Calculated properties

Within PBEsol, a single Pd adatom on Al(111) (remark: the same calculation in r2SCAN+rVV10 missed its lab check on metal adatoms) is found to have an adsorption energy from the free atom (negative if bound) of -4.673 eV. Within r2SCAN ΔSCF, Cd on In's site next to Sn on In's site in zinc-blende InP (space group F-43m) (charge 0, atom: Sn with 4 P at 2.50 to 2.53 Å, part of the defect) (remark: such values missed their lab check, which had only other elements; one k-point can split like atoms by about 0.3 eV) is found to have a core-level Sn 3d binding-energy shift (relative to Sn on In's site at charge +1) of -0.29 eV, an initial-state part of the Sn 3d shift (relative to Sn on In's site at charge +1) of -0.29 eV and a final-state (screening) part of the Sn 3d shift (relative to Sn on In's site at charge +1) of 0.00 eV. Within HSE06, Al on Ge's site next to N on O's site in rutile GeO2 (space group P42/mnm) (charge +1, spin 1/2, about C1 symmetry, nucleus: Ge with 5 O at 1.84 to 1.92 Å and 1 N at 1.94 Å, 1.94 Å from the atom with the most spin) (remark: this charge is never the stable one; the sign means little, as η is near 1) is found to have a quadrupole coupling eQVzz/h of ⁷³Ge of -24.0 MHz and a field-gradient asymmetry η of 0.99. The Al-O pair (Al(Y)–O(i)) in bixbyite yttria (charge -2, C1 symmetry, local vibrational mode: the 2nd highest of 5, mainly a stretch of O-Al) was studied in RPBE at r2SCAN's lattice (remark: its lab check passed, but had no case like this), where its harmonic wavenumber equals 696 cm-1.